Simulation summary

According to HSE06, Cu2CdSiSe2S2 (201) in C2, no. 5 (top layer Cu, then Se, from the bulk band edges) has an E_vac − E_VBM of 5.77 eV.
At the HSE06 level, LaPdSbO6 (0001) in P-31c, no. 163 (top layer a half-occupied layer of La, then 3 O, from the bulk band edges) shows an E_vac − E_VBM of 5.45 eV.
According to r2SCAN, K2Na(NH2)3 (001) in P42/m, no. 84 (top layer a half-occupied layer of K, then 2 H, from the bulk band edges) has an E_vac − E_VBM of 3.98 eV.
According to r2SCAN+U, CoGaCr2O6 (11-20) in R3, no. 146 (top layer O, then 2 O, from the bulk band edges) has an E_vac − E_VBM of 6.52 eV.
At the HSE06 level, the (100) surface of PbAl2O4 in Ama2 (ending in AlO over O, from the bulk band edges) shows an E_vac − E_VBM of 7.78 eV.
According to HSE06, the (101) surface of MgSn2O3 in Pnma (ending in Sn over O, from the bulk band edges) has an E_vac − E_VBM of 4.72 eV.
At the r2SCAN level, the (111) surface of LuNiO3 in P21/c (ending in 3 O over O, from the bulk band edges) shows an E_vac − E_VBM of 6.00 eV.
At the r2SCAN+rVV10 level, AsS2 (21-2) in P21, no. 4 (top layer 2 S, then a half-occupied layer of As4S6, S, AsS (out of AsS2) and AsS, from the bulk band edges) shows an E_vac − E_VBM of 5.78 eV.
At the HSE06 level, the (113) surface of Cu2ZnSiSe2S2 in Fmm2 (ending in Cu over S, from the bulk band edges) shows an E_vac − E_VBM of 5.78 eV.
According to r2SCAN, NaInS2 (10-14) in R-3m, no. 166 (top layer S, then NaIn, from the bulk band edges) has an E_vac − E_VBM of 5.71 eV.
According to r2SCAN+U, double perovskite Nd2CoMnO6 (10-1) (top layer O, then O and O, from the bulk band edges) (remark: 4f levels left out) has an E_vac − E_VBM of 5.69 eV.
According to HSE06, C13H9MnNO5 (110) in Imma, no. 74 (top layer H (out of C2H3), then O, H, C (out of 3 C), 2 C (out of C2H3) and C, from the bulk band edges) has an E_vac − E_VBM of 6.05 eV.
According to r2SCAN+rVV10, the (111) surface plane of Cs2PtCl4 (cesium tetrachloroplatinate(II)) in P4/mmm, no. 123 (top layer Cl, then Cs2PtCl2, from the bulk band edges) has an E_vac − E_VBM of 5.84 eV.
At the HSE06 level, the (101) surface of Hf7ZrO16 in I-4m2 (ending in 2 O over 2 O and 4 Hf, from the bulk band edges) shows an E_vac − E_VBM of 8.23 eV.
According to r2SCAN, the (100) surface of CaZrSiO5 in C2/c (ending in O over O and CaZrSiO, from the bulk band edges) has an E_vac − E_VBM of 7.33 eV.
According to HSE06, Cd2ZnSe2S (110) in Cmc21, no. 36 (top layer ZnS, then CdSe, from the bulk band edges) has an E_vac − E_VBM of 6.36 eV.